At the GGA-PBEsol level, ordered Si₀.₅Ge₂.₅N₄ (space group Pm) (ε_biax = -0.75% in the (001) plane) (remark: doubtful) shows an orientationally averaged effective hole mass (harmonic average) of 4.219 m₀.
At the PBEsol+SOC level, antifluorite Na2Se (space group Fm-3m) (+1% biaxial strain in the (110) plane) shows an orientationally averaged effective hole mass (harmonic average) of 0.742 m₀.
At the GGA-PBE level, Cu2ScAlO4 (space group C2/m) (on the lattice of Cu2InAlO4) (remark: doubtful) shows an orientationally averaged effective hole mass (harmonic average) of 6.204 m₀.
At the r²SCAN level, Cs₂HfCl₆ (space group Fm-3m) (remark: doubtful) shows an orientationally averaged effective hole mass (harmonic average) of 2.075 m₀.
According to DFT-LDA, MnI₂ (space group C2/m) (+1.2% strain applied along the [010] axis) has an orientationally averaged effective hole mass (harmonic average) of 0.657 m₀, a maximum spin magnetic moment on a single atom of 4.169 μ_B, a strain energy of 0.696 meV per atom and an applied uniaxial stress (σ > 0 for tension) of 0.597 GPa. When unstrained MnI2 (hexagonal, P-3m1) is measured, the ordered moment is 4.6 μB (for Mn, neutron diffraction).
According to DFT-LDA, Pb2HfTiO6 (space group Fm-3m) (-1% biaxial strain in the (001) plane) has an orientationally averaged effective hole mass (harmonic average) of 0.411 m₀, a strain energy of 3.537 meV per atom and an average in-plane stress (tensile positive) of -4.219 GPa.
At the DFT-LDA level, ordered Cd₀.₂₅Zn₀.₇₅Te (space group P3m1) (ε_biax = -1.2% in the (0001) plane) shows an orientationally averaged effective hole mass (harmonic average) of 0.212 m₀.
At the GGA-PBEsol level, Ba₃HfTi₂O₉ (space group Pmm2) (-0.8% strain applied along the [010] axis) (remark: doubtful) shows an orientationally averaged effective hole mass (harmonic average) of 1.221 m₀.
At the GGA-PBE level, Zr₃Ge₃N₈ (space group R-3m) shows an orientationally averaged effective hole mass (harmonic average) of 0.689 m₀.
At the r²SCAN level, Cu3AsSe3 (space group R3c) shows an orientationally averaged effective hole mass (harmonic average) of 0.851 m₀.
According to GGA-PBEsol, ZrGeO4 (space group P-4m2) (remark: doubtful) has an orientationally averaged effective hole mass (harmonic average) of 1.560 m₀.
At the GGA-PBE level, Sc₂AlGaSb₄ (space group P3m1) shows an orientationally averaged effective hole mass (harmonic average) of 0.226 m₀.
At the GGA-PBE level, ordered Ga₀.₂₅Al₀.₇₅N (space group P-43m) (remark: doubtful) shows an orientationally averaged effective hole mass (harmonic average) of 0.620 m₀.
At the r²SCAN level, Mg₂Cd₂SSeTe₂ (space group Pmm2) (ε_biax = -1% in the (001) plane) (remark: doubtful) shows an orientationally averaged effective hole mass (harmonic average) of 0.370 m₀.
According to GGA-PBEsol, LaBiAl2O6 (space group P42/mcm) (at 4 GPa) has an orientationally averaged effective hole mass (harmonic average) of 0.964 m₀.
According to rev-vdW-DF2, W2Mo2SeTe7 (space group P3m1) (-3% biaxial strain in the (0001) plane, other dimensions held) (remark: doubtful) has an orientationally averaged effective hole mass (harmonic average) of 0.728 m₀ and a strain energy of 25.01 meV per atom.
According to GFN1-xTB (tight binding), CuCl (space group F-43m) (at the lattice parameters of CuBr) (remark: doubtful) has an orientationally averaged effective hole mass (harmonic average) of 3.936 m₀. In experiments on unstrained CuCl (F-43m), the hole mass is 2 m_e (from emission band temperature shift, exciton-electron collision emission).
According to GGA-PBE, ScGaN2 (space group P3m1) (+3% biaxial strain in the (11-20) plane) (remark: doubtful) has an orientationally averaged effective hole mass (harmonic average) of 0.931 m₀.
At the r2SCAN+D3(BJ) level, Sc2InGaO6 (space group R3) (+3% uniaxial strain along [1-100]) (remark: doubtful) shows an orientationally averaged effective hole mass (harmonic average) of 2.006 m₀.
At the r²SCAN level, AlGaO3 (space group Pnma) shows an orientationally averaged effective hole mass (harmonic average) of 1.834 m₀.
At the GGA-PBE level, In₂GaAlO₆ (space group Cm) (remark: doubtful) shows an orientationally averaged effective hole mass (harmonic average) of 3.492 m₀.
At the GLLB-SC level, Ga₂AlN₃ (space group Cmc2₁) (ε_biax = -0.8% in the (001) plane) shows an orientationally averaged effective hole mass (harmonic average) of 0.571 m₀.
At the GGA-PBE level, n = 2 Ruddlesden–Popper Sr₃Ti₂O₇ (+2% equibiaxial strain in (001), other strain components zero) shows an orientationally averaged effective hole mass (harmonic average) of 1.483 m₀, a strain energy of 9.936 meV per atom and an average in-plane stress (tensile positive) of 5.858 GPa.
According to PBE+D3(BJ), anti-Ruddlesden-Popper Ca4Sb2O (space group I4/mmm) (+1.6% biaxial strain in the (001) plane) has an orientationally averaged effective hole mass (harmonic average) of 0.303 m₀, a strain energy of 4.628 meV per atom and an average in-plane stress (tensile positive) of 1.779 GPa.
According to rev-vdW-DF2, Al2TeSe (space group P3m1) has an orientationally averaged effective hole mass (harmonic average) of 0.326 m₀.
According to mBJ, Sn2GeSiO8 (space group C2/m) has an orientationally averaged effective hole mass (harmonic average) of 1.732 m₀.
According to vdW-DF-C09, AlB3N4 (space group Pmm2) (at 4.5 GPa) (remark: doubtful) has an orientationally averaged effective hole mass (harmonic average) of 1.182 m₀.
According to GGA-PBE, ordered MgS₀.₅Se₀.₅ (space group P3m1) (at 4 GPa) has an orientationally averaged effective hole mass (harmonic average) of 0.656 m₀.
According to GGA-PBE, ordered Sn₀.₅Ge₀.₅N (space group Ima2) (ε_biax = +0.5% in the (001) plane) has an orientationally averaged effective hole mass (harmonic average) of 0.638 m₀, a strain energy of 0.400 meV per atom and an average in-plane stress (tensile positive) of 1.076 GPa.
At the r²SCAN level, BeCd₃S₂Se₂ (space group P3m1) shows an orientationally averaged effective hole mass (harmonic average) of 0.422 m₀.
At the r²SCAN level, cubic NaTaO₃ (space group Pm-3m) (ε_biax = +2% in the (001) plane) (remark: doubtful) shows an orientationally averaged effective hole mass (harmonic average) of 1.647 m₀.
At the GGA-PBE level, InGaAl5As7 (space group Cm) (-1% uniaxial strain along [010]) shows an orientationally averaged effective hole mass (harmonic average) of 0.185 m₀, a strain energy of 0.779 meV per atom and an applied uniaxial stress (σ > 0 for tension) of -1.006 GPa.